Computed values

With PBE+D3(BJ), we obtain for NbMoS2Se2 (space group P3m1) a bulk modulus of 56 GPa.
With PET-OMat-S (machine-learned potential), we obtain for InGa2AlSb4 (space group Cm) a bulk modulus of 43 GPa.
With PBEsol, we obtain for CrB-type RhTh a bulk modulus of 128 GPa.
With PBE+D3(BJ), we obtain for Hf2S3Se (space group P3m1) a bulk modulus of 39 GPa.
With MACE-MPA-0 (machine-learned potential), we obtain for InGa2As2Sb (space group P3m1) a bulk modulus of 51 GPa.
With PBEsol, we obtain for 8H-SiC (space group P63mc) (started as P63mc) a bulk modulus of 222 GPa. When SiC (phase not stated) is measured, the bulk modulus is 227 GPa.
With PBEsol, we obtain for NbScPb2O6 (space group Amm2) (fixed Pb2InNbO6 cell) a bulk modulus of 77 GPa.
With PBEsol, we obtain for Nb2SiN (space group P4/mmm) a bulk modulus of 209 GPa.
With MACE-MPA-0 (machine-learned potential), we obtain for AlIr4Ti (space group F-43m) a bulk modulus of 233 GPa.
Calculations on SnIn2Ca (space group P4/mmm) with PET-OMAD-S (machine-learned potential) yield a bulk modulus of 45 GPa.
Calculations on Sc2HgS4 (space group P-42m) with PBE yield a bulk modulus of 27 GPa.
With PET-MAD-S 1.6 (machine-learned potential), we obtain for Al4Sb3As (space group P-43m) a bulk modulus of 54 GPa.
With MACE-MPA-0 (machine-learned potential), we obtain for AlLuGa2O6 (space group R3) a bulk modulus of 177 GPa.
With PBEsol, we obtain for hexagonal diamond Si (space group P63/mmc) a bulk modulus of 94 GPa. Experimentally, Si (diamond, Fd-3m) has a bulk modulus of 98 GPa.
With PBEsol, we obtain for LiBPbO4 (space group I-4) a bulk modulus of 76 GPa.
Calculations on GaIn3Sb4 (space group P-43m) with LDA yield a bulk modulus of 49 GPa.
With PET-OMat-S (machine-learned potential), we obtain for Ni2Pd2SiGe3 (space group Pm) a bulk modulus of 128 GPa.
With MACE-MPA-0 (machine-learned potential), we obtain for Zn3CaO4 (space group Pm) a bulk modulus of 106 GPa.
With PBEsol, we obtain for Nb (space group Im-3m) a bulk modulus of 183 GPa. As measured, it has a bulk modulus of 170.3 GPa (bcc).
With r2SCAN, we obtain for CuNa3I4 (space group P-43m) a bulk modulus of 16 GPa.
Calculations on MoZrN2 (space group P-6m2) with MACE-MPA-0 (machine-learned potential) (remark: doubtful: it relaxed to a cell whose proportions differ from the given one's by over 8%) yield a bulk modulus of 222 GPa.
Calculations on TiSiN2O (space group Cm) with MACE-MPA-0 (machine-learned potential) yield a bulk modulus of 97 GPa.
Calculations on Ta2Nb3N5 (space group P-6m2) with SevenNet-l3i5 (machine-learned potential) yield a bulk modulus of 337 GPa.
Calculations on AlGa4InP6 (space group P3m1) with SevenNet-l3i5 (machine-learned potential) yield a bulk modulus of 69 GPa.